DFT results

- sodium platinum germanide NaPt4Ge2 [P4_2/mnm, no. 136]: r2SCAN volume 17 Å³ per atom
- scandium titanium nitride Sc4TiN5 [I4/mmm, no. 139]: r2SCAN, from the optical spectrum plasma energy of the free electrons 3.55 eV